Simulation summary

cubic Co2TaGa (#225)
functional: r²SCAN + SOC
local orbital moment on Co for spin quantisation along the a axis: 0.049 Bohr magnetons
local orbital moment on Ta for spin quantisation along the a axis: 0.002 Bohr magnetons

Ti2MnCo3 (Cmmm)
functional: r2SCAN
ρλ along the worst axis: 22.0 ×10⁻¹⁶ Ω m²
degree of transport spin polarisation: 71 %